{"compound": "Al-site Sc near the a-Al₂O₃/a-InGa₃Zn₂O₈ interface", "system": "0.1 Å into the amorphous InGa3Zn2O8 from interface 1, at a site bonded to 5 O, Fermi level at the VBM of amorphous InGa3Zn2O8, against hcp Sc and fcc Al", "method": "r2SCAN meta-GGA", "remark": "one site in one model; not checked against measurements", "E^f (q = 0) [eV]": -0.47}
{"compound": "interstitial hydrogen near the interface of a HfO₂/SiO₂ stack on Si₀.₅Ge₀.₅(001) strained to the Si lattice", "system": "1.3 Å into the amorphous SiO2 from interface 1, the upper (001) face of Si0.5Ge0.5 against SiO2, bonded to 1 Si at charge +1, bonded to 1 Si at charge -1, Fermi level at the VBM of Si0.5Ge0.5, against H2 molecules", "method": "HISS", "remark": "one site in one model; its rebonding leaves an atom further out short of a bond; not checked against measurements", "E^f (q = 0) [eV]": 1.01}
{"compound": "OOH on Ru(0001) with 2.9 preadsorbed PF₃ per nm²", "system": "1.02 nm² cell", "method": "rev-vdW-DF2", "remark": "this method missed its lab check on clean surfaces; an adsorbed state may be short-lived", "E_form using H₂O gas and H₂ gas as references [eV]": 2.60}
{"compound": "sulfur on the oxygen site near the a-HfO₂/1L-MoS₂ interface", "system": "0.9 Å into the amorphous HfO2 from interface 2, at a site bonded to 3 Hf, Fermi level at the VBM of monolayer MoS2, against orthorhombic S8 and O2 molecules", "method": "HSE06+D3(BJ)", "remark": "one site in one model; not checked against measurements", "E^f (q = 0) [eV]": 2.29}
{"compound": "H interstitial near the amorphous SiO₂/monolayer MoS₂ interface", "system": "0.4 Å into the monolayer MoS2 from interface 2, bonded to 1 O at charge +1, bonded to 1 S at charge -1, Fermi level at the VBM of monolayer MoS2, against H2 molecules", "method": "HISS", "remark": "one site in one model; includes a wider rearrangement of the stack; not checked against measurements", "E^f (q = +1) [eV]": -0.58}
{"compound": "Al(CH3CH(CH2)CH3) adsorbed on Al-terminated D023-ZrAl3(110)", "method": "optB88-vdW//rev-vdW-DF2", "remark": "the same calculation in rev-vdW-DF2 missed its lab check", "E_f [reference phases: Al(s), CH₄(g), H₂(g)] [eV]": 1.88}
{"compound": "CH₃CH(CH₃)NCHCH(ads) on the mixed Ni–Si termination of NiSi(010) (unit cell edges b < a < c)", "method": "r2SCAN+rVV10//rev-vdW-DF2", "remark": "the same calculation in rev-vdW-DF2 missed its lab check", "formation energy referenced to gas-phase CH₄, NH₃ and H₂ [eV]": 3.46}
{"compound": "C vacancy near the SiO₂/4H-SiC interface on the polar faces (model 3)", "system": "1.2 Å into the 4H-SiC from interface 1, the Si face, (0001), of 4H-SiC against SiO2, at a site bonded to 4 Si, Fermi level at the VBM of 4H-SiC, against graphite", "method": "r2SCAN meta-GGA", "remark": "one site in one model; not checked against measurements", "E^f (q = 0) [eV]": 4.22, "E^f (q = -1) [eV]": 6.54}
{"compound": "O-vacancy defect in a-In-Si-Zn-O of metal composition In:Si:Zn = 3:1:2 (atomic)", "system": "mean over sites, Fermi level at the conduction band minimum, against ½O2", "method": "HSE06 hybrid DFT", "remark": "a learned potential made the glass; not checked against measurements; some of its traps are shallow in r2SCAN, and may ionise in a larger cell", "defect formation energy E^f[X^q] for q = 0 [eV]": 3.43}
{"compound": "adsorbed Rh(cyclo-CH₂CHCHCHCHCH) on the (100) facet of rhodium", "method": "optB88-vdW//rev-vdW-DF2", "remark": "the same calculation in rev-vdW-DF2 missed its lab check; a bond is so stretched that an adsorbate may be little more than its pieces", "E_f [reference phases: Rh(s), CH₄(g), H₂(g)] [eV]": 4.78}
{"compound": "oxygen vacancy (V_O) close to the interface of SnO(001) with amorphous Al₂O₃", "system": "2.6 Å into the amorphous Al2O3 from interface 2, at a site bonded to 3 Al, Fermi level at the VBM of SnO, against O2 molecules", "method": "HSE06+D3(BJ)", "remark": "one site in one model; not checked against measurements", "E^f (q = +1) [eV]": 6.38, "E^f (q = 0) [eV]": 6.13}
{"compound": "O vacancy close to the GaN(0001)/HfO₂ interface", "system": "1.5 Å into the amorphous HfO2 from interface 2, the N face, (000-1), of GaN against HfO2, at a site bonded to 3 Hf, Fermi level at the VBM of GaN, against O2 molecules", "method": "HSE06 hybrid DFT", "remark": "one site in one model; not checked against measurements", "E^f (q = +1) [eV]": 3.70, "E^f (q = -1) [eV]": 9.80, "E^f (q = -2) [eV]": 13.82}
{"compound": "O_i at the SiO₂/GaN interface for both polarities of GaN", "system": "0.2 Å into the GaN from interface 1, the Ga face, (0001), of GaN against SiO2, bonded to 4 Ga at charge +2, bonded to 3 Ga at charge -2, Fermi level at the VBM of GaN, against O2 molecules", "method": "HISS", "remark": "one site in one model; not checked against measurements", "E^f (q = 0) [eV]": 0.00}
{"compound": "near-interface oxygen vacancy in a-HfO₂/a-In₂O₃", "system": "1.0 Å into the amorphous HfO2 from interface 1, at a site bonded to 3 Hf + 1 In, Fermi level at the VBM of amorphous In2O3, against O2 molecules", "method": "HISS", "remark": "one site in one model; not checked against measurements", "E^f (q = 0) [eV]": 5.28}
{"compound": "interstitial Cl in amorphous In-Ga oxide (In:Ga = 1:5)", "system": "at a site where it rests at charge -1 as a chloride ion, with Cl bonded to In at 2.57 Å, In at 2.94 Å, Fermi level at the conduction band minimum, against ½Cl2", "method": "HSE06 hybrid DFT", "remark": "a learned potential made the glass; not checked against measurements; one site in one model; includes a lasting rearrangement of the glass", "defect formation energy E^f[X^q] for q = -1 [eV]": -1.09}
{"compound": "SiHCl₂ on the Si-terminated (110) surface of Mo₃Si precovered with 8.9 Cl/nm²", "system": "1.35 nm² cell", "method": "r2SCAN+rVV10//rev-vdW-DF2", "remark": "the same calculation in rev-vdW-DF2 missed its lab check on clean surfaces; the layer rearranges into a higher form than its reference, and a lower one may exist", "formation energy referenced to gas-phase HCl, SiH₄ and H₂ [eV]": -0.87, "change in E_ads with respect to the pristine surface (positive = less strongly bound) [eV]": 2.03}